formula  symmetry  system  theory  remark  result
CdZn3S4  R3m  -  LDA  doubtful: it includes the strain energy of another functional's geometry  formation energy -0.8 eV/atom
cubic Cu3Ti4O12  Im-3, cubic  W_Ti, 1 of 8 replaced  r²SCAN  -  lattice constant a 7.333 Å; mean distance from the doped site to its 6 nearest neighbours 1.922 Å; change in volume per atom 0.911 %
hexagonal Al3PdZr2  P63/mmc, hexagonal  Li_Pd, 1 of 6 replaced  HISS  -  density of states within about 0.4 eV of the Fermi level 0.626 states/eV per atom
orthorhombic Al3Ir  Cmcm, orthorhombic  -  HSE  -  density of states within about 0.2 eV of the Fermi level 0.162 states/eV per atom